Ba2Cu2Si (R-3m, rhombohedral) by r2SCAN+rVV10 => total magnetic moment per atom 0.00 μB per atom
Ta2O3(TeO3)2 (P21/c, monoclinic), tungsten substitutional on tantalum (WTa), site 4e at 0.37 0.0 0.6, in the growth that favours it most by r2SCAN with HSE06 band edges (remark: further charges may be stable) => defect formation energy ΔHD,q (q = +1, EF = EV) -2.57 eV, defect formation energy ΔHD,q (q = 0, EF = EV) 1.17 eV, defect formation energy ΔHD,q (q = -1, EF = EV) 4.83 eV, defect formation energy ΔHD,q (q = -2, EF = EV) 8.74 eV, defect formation energy ΔHD,q (q = -3, EF = EV) 13.00 eV